First-principles data

PuLa2B6C3 in R-3m was studied in PBEsol (remark: not the ground state; doubtful), where its ΔH_mix relative to PuB2C (R-3m) and LaB2C (R-3m) equals 58.52 meV/atom.